## lone Mo adatom on 3% biaxially compressed Ru(0001)
transition-state theory on r2SCAN+rVV10 results
remark: not checked against measurements
k_hop per path along the easiest direction (T = 25 °C): 850 s⁻¹
k_hop per path along the easiest direction (T = 100 °C): 70000 s⁻¹
k_hop per path along the easiest direction (T = 250 °C): 1.1e+07 s⁻¹
k_hop per path along the easiest direction (T = 400 °C): 1.8e+08 s⁻¹